Simulation summary

Crystal	Case	Method	Remark	Thermodynamic charge transition level ε(+3/+2) relative to the valence band maximum of monolayer WSe2 [eV]	E_CBM(monolayer WSe2) − ε(+3/+2) [eV]	Trap energy E_T − E_V for the +3/+2 transition, with respect to the a-HfO2 valence band [eV]	Trap depth below the conduction band of amorphous HfO2, +3/+2 transition [eV]
near-interface W vacancy in the amorphous HfO2/monolayer WSe2 stack	3.2 Å into the monolayer WSe2 from interface 1, at a site bonded to 6 Se	HSE06+D3(BJ)	one site in one model; one charge is only metastable; the defect moves or rebonds away from this site; not converged with the cell's size; this method missed its lab check	-0.13	1.87	2.23	3.33